Calculated properties

| crystal | symmetry | system | functional | remark | result |
|---|---|---|---|---|---|
| aqueous-phase peracetic acid oxidation of the Ge-Si bond in a GeH(SiH3)2-SiH3 cluster representing SiGe | - | 3 additional explicit water molecules, 1 M etchant, single-step oxidation | LC-ωPBE-D3(BJ)/SMD//B3LYP-D4 | this method missed its lab check; ωB97M-V's barriers for Ge and SiGe are far above those from measured etch rates | log10 of the Eyring rate per bond in s⁻¹ (25 °C, 1 mol/L of etchant) -8.8 |
| ZrCp(NMe2)3 adsorbed on Si(100)-(2×1), with one F on each dimer atom | - | coverage 0.85 per nm², intact | RPBE-D3//r2SCAN+rVV10 | not checked against measurements; at best metastable, as a reacted form is lower in r2SCAN+rVV10 | adsorption energy (negative if bound) -1.03 eV |
| 4H-carborundum | P63mc | C–Cl defect pair (C_{Si}–Cl_{C}), C_h–Si_k site pair, total magnetization 1 μ_B (q = 0) and 0 μ_B (q = -1) | HISS | the same atoms are lower as another defect; depends on the cell's size; such barriers missed their lab check, and real ones can be far lower | classical capture barrier from the configuration-coordinate curves (electron capture at charge 0) 0.01 eV; Marcus capture barrier (electron capture at charge 0) 0.02 eV |
| gaseous RuH(CH2CHCHCH2)(OH)(CO)2 | - | - | ωB97X-D3(BJ) | a species has a lower, rearranged form | dipole moment 3.28 D |
| alpha-quartz silicon(IV) oxide | P3221 | substitutional Ag on the Si site, charge +1, spin 1, about C1 symmetry, nucleus: O with 1 Si at 1.63 Å and 1 Ag at 1.89 Å, 3.15 Å from the atom with the most spin | HSE06 | a lower, rearranged state exists; may be spin-contaminated | net p spin on the atom (in its PAW sphere) 0.197 electrons |
| amorphous oxide of In and Zn in the atomic ratio 2:1 | - | In atom (with a share of the trapped electrons; neighbours O at 2.11, 2.13, 2.13 and 2.23 Å; nearest metal In at 3.07 Å; 2.0 Å from the defect) at an O vacancy (charge 0; the missing O was bonded to 3 In; nearest metals In at 1.6 Å, In at 2.0 Å, In at 2.1 Å, Zn at 3.6 Å and Zn at 3.6 Å) | HSE06 ΔSCF on r2SCAN geometries | not checked against measurements; a learned potential made the glass | core-level In 3d binding-energy shift (relative to its element's mean in the defect-free film) -0.05 eV |
| amorphous oxide of Ga and Zn in the atomic ratio 1:2 | - | H on metal at an O vacancy holding one H (charge -1; with two electrons trapped on metals) | HSE06 on r2SCAN geometries | such values missed their lab check, which had only other elements; a learned potential made the glass; some sites may ionize in a larger cell; some sites include a lasting rearrangement of the glass; most sites are probably less stable than at charge +1 | size of the quadrupole coupling C_Q of ²H (mean over 23 sites) 0.069 MHz; size of the quadrupole coupling C_Q of ²H (lowest of 23 sites) 0.030 MHz; size of the quadrupole coupling C_Q of ²H (highest of 23 sites) 0.092 MHz; scatter (1σ) of the size of the quadrupole coupling C_Q of ²H (over 23 sites) 0.014 MHz; size of the quadrupole coupling C_Q of ²H (mean over the 5 sites where it's bonded to 1 Ga) 0.077 MHz; size of the quadrupole coupling C_Q of ²H (mean over the 5 sites where it's bonded to 1 Ga and 1 Zn) 0.080 MHz |
| AlOs | Pm-3m | - | PBEsol + non-self-consistent spin-orbit coupling on rescaled r2SCAN geometries | not checked against measurements | bulk ballistic conductance per area at 300 K (along [1-21]) 1.25 ×10¹⁵ S/m² |
| gaseous Cu(O2CH) | - | name: (formato)copper | G0W0@ωB97X-D3(BJ)//ωB97X-D3(BJ) | not checked against measurements | binding energy of occupied level 1 (counted from the highest, with levels of like energy grouped) 9.3 eV; binding energy of occupied level 2 (counted from the highest, with levels of like energy grouped) 10.3 eV; binding energy of occupied level 3 (counted from the highest, with levels of like energy grouped) 10.4 eV; binding energy of occupied level 4 (counted from the highest, with levels of like energy grouped) 10.6 eV; binding energy of occupied level 5 (counted from the highest, with levels of like energy grouped) 11.2 eV; binding energy of occupied level 6 (counted from the highest, with levels of like energy grouped) 11.6 eV |
| clean Si(001)-(2×1) surface with P as the topmost atomic layer | - | neutral S atom on Si's site, surface cell area 2.36 nm² | RPBE//r2SCAN+rVV10 | r2SCAN+rVV10 missed its lab check; may include the trapping of the dopant's carrier | segregation energy from the ninth atomic layer to the third atomic layer (under a dimer row) (negative if favourable) -0.02 eV; segregation energy from the ninth atomic layer to the fourth atomic layer (under a dimer row) (negative if favourable) 0.07 eV; segregation energy from the ninth atomic layer to the sixth atomic layer (negative if favourable) -0.01 eV |
| hydroxyl-terminated bixbyite In2O3(111) with 3.4 bridging OH groups per square nanometer | - | C atom (in C2F3O2; bonded to 3 F and C) of the adsorbed product of the step OH* + CF3COOH → O2CCF3* + H2O, 0.56 nm⁻² coverage | r2SCAN ΔSCF on r2SCAN+rVV10 geometries | its lab check passed, but had no case like this; the product may have lower forms | core-level C 1s binding energy (from the vacuum level of the adsorbate-free surface, calibrated to one measured line) 296.97 eV |
| molybdenum mononitride | Pnma | interstitial F (F_{i}) diffusion, fastest direction: [010], at 1 bar HF and 1 bar H2, dilute limit, compound formation neglected | r2SCAN + harmonic transition-state theory | not checked against measurements; the defect's cell may have distorted, which slightly raises its energy; the small cell strains the saddle, raising its energy | log10 of the permeability in atoms/(m s) (100 °C) -62.3; log10 of the permeability in atoms/(m s) (400 °C) -27.0; log10 of the permeability in atoms/(m s) (800 °C) -10.5 |
| GaN(10-10) with one F on each top Ga and one H on each top N | - | recoil ejection of NH from the surface, recoil group: whole NH, direction: outward normal, N-Ga bonds to surface: 3, depth of group's N below highest atom: 1.60 Å, cell: 0.99 nm², temperature: 0 K | r2SCAN | - | mean length of its N-Ga bonds to the surface (before the kick) 1.94 Å; N-H bond length within the group (before the kick) 1.03 Å; total Bader charge of the group (before the kick) -1.02 e; Bader charge of the kicked N (before the kick) -1.52 e; mean Bader charge of the Ga bonded to it (before the kick) 1.67 e |
| bare Cu(110) surface | - | ordered monolayer of the phosphonic acid C8H19O3P (R-PO(OH)2 → RPO3H* + ½ H2, R = octyl), coverage 4.46 molecules nm⁻², 2 per surface cell | rev-vdW-DF2 | - | number of gauche bonds in the tails 0 per cell; mean number of bonds to the surface 2.5 per molecule; mean bond length from the molecule's O to the surface's Cu 2.02 Å |
| hydroxylated (001) surface of monoclinic ZrO2 with 7.5 bridging OH groups per nm² | - | surface O atom (bonded to 2 Zr, and to Al of the adsorbate; 0.7 Å below the adsorbate-free surface's top heavy atom) beside the adsorbed product of the step O-H* + AlMe2(OiPr) → O-AlMe(OiPr)* + CH4, 0.93 nm⁻² coverage | HSE06 ΔSCF on r2SCAN+rVV10 geometries | its lab check passed, but had no case like this; the product may have lower forms | core-level O 1s binding energy (from the vacuum level of the adsorbate-free surface, calibrated to one measured line) 534.92 eV; core-level O 1s binding-energy shift (relative to the substrate's own line) -0.13 eV |
| amorphous oxide of Ga and Zn in the atomic ratio 1:1 | - | Ga atom (with a share of the trapped electrons; neighbours O at 1.87, 1.93 and 2.02 Å; nearest metal Zn at 2.50 Å; 1.72 Å from the defect) at an O vacancy holding one H (charge -1; as H on metal; the missing O was bonded to 2 Ga and 1 Zn; nearest metals Zn at 1.7 Å, Ga at 1.7 Å, Ga at 2.1 Å, Zn at 3.4 Å and Ga at 3.5 Å) | HSE06 ΔSCF on r2SCAN geometries | not checked against measurements; a learned potential made the glass; metals trap two of the electrons; without the cell's charged background, about 0.2 eV higher per unit of positive charge | core-level Ga 2p binding-energy shift (relative to its element's mean in the defect-free film) -0.95 eV |
| β-trisilicon tetranitride | - | B–P defect pair (B_{Si}–P_{Si}), charge +1, C1 symmetry, atom: the defect's P, with 4 N as neighbours | r2SCAN | the defect has a further local mode, which wasn't calculated | on-site force constant (stiffest axis, with all other atoms held) 47.3 eV/Å²; on-site force constant (middle axis, with all other atoms held) 44.4 eV/Å²; on-site force constant (softest axis, with all other atoms held) 40.1 eV/Å² |
| a free-standing (100) film of 6 cation layers cut from polar orthorhombic (Pca21) HfO2 | - | polar axis c, 1×2 cell, bare, doped with 1 La for Hf and 1 F for O per 51 Å² cell, dopants in the middle layers | r2SCAN+rVV10 | not checked against measurements; the k-mesh can miss a band edge | ionisation energy (face with the higher vacuum level) 7.67 eV; ionisation energy (face with the lower vacuum level) 7.55 eV; electron affinity (face with the higher vacuum level) 3.42 eV; electron affinity (face with the lower vacuum level) 3.30 eV; computed band gap (counting any surface states) 4.25 eV |
| TaTiN2 | I41/amd | Re in an interstitial position, ordered alloy | r2SCAN | - | Bader charge of Re 0.00 e; magnetic moment of Re 0 μB; relaxation volume 24.7 Å³; shortest Re-N distance 2.01 Å; shortest Re-Ti distance 2.24 Å; shortest Re-Ta distance 2.54 Å |
| amorphous InGaZnO_x (In/Ga/Zn molar ratio 1/3/6) | - | Ga atom (with a share of the trapped electrons; neighbours O at 1.85, 1.86 and 1.93 Å; nearest metal Ga at 2.37 Å; 2.02 Å from the defect) at an O vacancy (charge 0; the missing O was bonded to 2 Ga and 1 Zn; nearest metals Ga at 1.0 Å, Ga at 2.0 Å, Zn at 2.4 Å, Zn at 3.1 Å and Zn at 3.6 Å) | LAK on r2SCAN geometries | such values missed their lab check; a learned potential made the glass | quadrupole coupling C_Q of ⁷¹Ga -22.7 MHz; field-gradient asymmetry η 0.81 |
| nickel disilicide | Fm-3m | Ti–vacancy defect pair (Ti_{i}–Vac_{Ni}), in a hole beside the vacant site | r2SCAN | the real crystal may never be dilute in its defects | relaxation volume (192-site supercell) 8.9 Å³; distance from the defect atom to the nearest Si atom 2.44 Å; distance from the Ti defect atom to the center of the vacant site 2.63 Å; Bader charge of the Ti defect atom 1.09 e |
| reaction MoCp2Cl2* → MoCp2Cl* + Cl* on Mo(110) precovered with 5.7 CH3 per nm² | - | 1.75 nm² surface supercell | rev-vdW-DF2 | this method missed its lab check on clean surfaces' barriers; an adsorbed state may be short-lived | activation barrier from the adsorbed reactant 0.52 eV |
| IGZO | R3m | substitutional Se on the O site, 1×10²⁰ cm⁻³ neutral defects on Ga1Zn3-coordinated oxygen sites of the ordered structure | PBEsol (partly with r2SCAN force constants) + T-matrix and Boltzmann transport | the same calculation in r2SCAN missed its lab check; the real, disordered material conducts heat much less well | mean phonon-defect scattering rate (1.5 THz) 5.8 ns⁻¹ |
| bare GaP(110) | - | etch step (*P)2(*PBr)GaBr → the surface without it + GaBr(g) (GaBr leaving; once the site has reacted with 1 Br2), 1.25 nm² cell | HSE06-D3(BJ)//r2SCAN+rVV10 | not checked against measurements | reaction energy (to the separated products) 3.38 eV; desorption energy of the gaseous product 1.43 eV |
| bare amorphous Al2O3 | - | one impact of a neutral 25 eV Ar atom, incident along the normal, on a line that passes 0.79 Å from O 0.6 Å below the top and 0.88 Å from Al 1.2 Å below the top, slab at 0 K | r2SCAN | not checked against measurements; one trajectory, not a mean; a learned potential made the glass | lasting energy change (of the relaxed slab and whatever left it, at rest, over the untouched slab and the free projectile) 1.47 eV |
| WC | P-6m2 | Pt on C's site | r2SCAN | not checked against measurements | solution energy (against bulk Pt and diamond) 8.21 eV |
| gaseous AlBr3(C2H4) | - | name: tribromo(ethylene)aluminium | binary-encounter-Bethe (BEB) theory on G0W0 levels//ωB97X-D3(BJ) | this method missed its lab check | peak total electron-impact ionization cross section 20.9 Å² |
| a-HfO2 (6.7 OH/nm²) | - | surface Hf atom (bonded to 6 O, and to Cl of the adsorbate; 1.4 Å below the adsorbate-free surface's top heavy atom) beside intact adsorbed SiMe2Cl2, 0.84 nm⁻² coverage | r2SCAN ΔSCF on r2SCAN+rVV10 geometries | its lab check passed, but had no case like this; one small patch, and a learned potential made the glass; its calibration, in a metal, may not carry over; at best metastable, as a reacted form is lower; a bond of the surface opens; less sure for a transition metal in a compound | core-level Hf 4f7/2 binding energy (from the vacuum level of the adsorbate-free surface, calibrated to one measured line) 21.24 eV |
| tantalum(III) nitride | P-62m | Rh diffusion via vacancies, replacing tantalum, with a tantalum-site vacancy as its partner | r2SCAN | - | Bader charge of Rh (at the transition state) -0.12 e; magnetic moment of Rh (at the transition state) 0.01 μB; relaxation volume (at the transition state) 5.2 Å³; shortest Rh-N distance (at the transition state) 2.05 Å; shortest Rh-Ta distance (at the transition state) 2.48 Å |
| surface reaction Ir(hfac)(CO)2* -> Ir(CF3C(O)CC(CF3)O)(CO)2* + H* over the (211) facet of Ir precovered with 7.7 CO per nm² | - | 1.82 nm² cell, hfac: hexafluoroacetylacetonate | optB88-vdW//rev-vdW-DF2 | the same calculation in rev-vdW-DF2 missed its lab check on clean surfaces' barriers; it may split as it lands | activation barrier from the adsorbed reactant 1.63 eV |
| the reaction Ru(C6H6)(chd)(g) + 17/2 CH3OH(g) → Ru(s) + 17/2 CO(g) + 12 CH4(g) | - | chd: 1,3-cyclohexadiene | optB88-vdW//rev-vdW-DF2 | this method missed its lab check, putting depositions too far uphill | electronic reaction energy -1.14 eV; reaction free energy with each gas at 1 bar (200 °C) -9.77 eV; reaction free energy with each gas at 1 bar (300 °C) -11.31 eV; reaction free energy with each gas at 1 bar (400 °C) -12.83 eV |
| gaseous La(vinyl)3 | - | name: trivinyllanthanum | ωB97M-V without VV10//ωB97X-D3(BJ) | not checked against measurements | mean static electronic polarizability 18.1 Å³ |